Calculated properties

r2SCAN-D4//ωB97X-D3(BJ) gives the gas-phase dissociative ionization e⁻ + Ir(Me-amd)(cod) → Ir(cod)⁺ + Me-amd + 2 e⁻ (Me-amd: N,N'-dimethylacetamidinato, cod: 1,5-cyclooctadiene) (remark: not checked against measurements) a 0 K thermochemical threshold energy of 10.49 eV. RPBE//rev-vdW-DF2 predicts that the reaction Al(CH3)2ClI* → Al(CH3)ClI* + CH3* on Al-terminated θ-CuAl2(001) (remark: this method puts whole depositions too far uphill) has a reaction energy relative to isolated adsorbed species, without coadsorbate interactions of -0.30 eV. rev-vdW-DF2 gives outward diffusive transport of B at the mixed Co–Si termination of CoSi(100) (1.3 B atoms/nm², from its most stable site up to 2.15 Å deep to that on the surface) (remark: not checked against measurements; a host atom moved far off its site; metastable, as a structure with a displaced host atom lies lower) an overall activation energy (no ZPE) of 0.25 eV, a ZPE correction to the activation energy of 0 eV and an attempt frequency ν$_0$ (T = 300 °C) of 5.5e+12 s⁻¹. r2SCAN+rVV10 gives a polar Pca2_1 Hf$_{0.5}$Zr$_{0.5}$O$_2$(001) slab between the (110) faces of two molybdenum electrodes shorted together (8 cation planes thick, ordered alloy, bcc Mo strained to fit the film, abrupt single-domain model, polarization counted from cubic fluorite, with 1 O removed for each outermost cation at its top interface, polarized away from the top interface, planes counted from the interface that the polarization points away from) (remark: not checked against measurements) a layer-averaged cation Bader charge (cation layer 1) of 2.12 e, a layer-averaged cation Bader charge (cation layer 2) of 2.66 e, a layer-averaged cation Bader charge (cation layer 3) of 2.67 e, a layer-averaged cation Bader charge (cation layer 4) of 2.67 e, a layer-averaged cation Bader charge (cation layer 5) of 2.67 e and a layer-averaged cation Bader charge (cation layer 6) of 2.67 e. HSE06 on r2SCAN geometries gives an O atom (bonded to 3 In and 1 Zn; 3.68 Å from the defect) at interstitial H (charge -1; as H on metal; nearest metals In at 1.9 Å, In at 2.2 Å, Ga at 2.6 Å, Ga at 2.6 Å and Zn at 2.8 Å) in amorphous InGaZnO$_4$ (remark: such values missed their lab check; a learned potential made the glass; usually not the lowest form at this charge) a ¹⁷O quadrupolar coupling constant C_Q of 3.21 MHz. HSE06+rVV10 on r2SCAN+rVV10 geometries gives lone rhenium atom on a free-standing one-layer 1H-WSe$_2$ membrane with one vacant Se column (two Se atoms missing) (remark: not checked against measurements; leaving the opening costs more) a penetration barrier through the sheet from the landing site of 1.13 eV and a cross-layer diffusion barrier from the global-minimum site of 1.30 eV. r2SCAN+rVV10//rev-vdW-DF2 gives CCCHCHO* → CCCHCO* + H* on Cu(111) (remark: not checked against measurements) a reaction energy relative to isolated adsorbed species, without coadsorbate interactions of 0.72 eV. r2SCAN+rVV10 predicts that the etch step (*C)3SiH + Br(g) → (*C)3Si• + HBr(g) (Br• taking H) on (0001) face of 4H-SiC with one hydrogen atom bonded to every surface silicon atom (0.98 nm² cell) (remark: this method missed its lab check on barriers; no saddle was found; on the hexagonally stacked one of this polytype's two terraces; semilocal DFT tends to lower or remove radicals' barriers) has an activation barrier relative to the adsorbed reactants of 0.52 eV.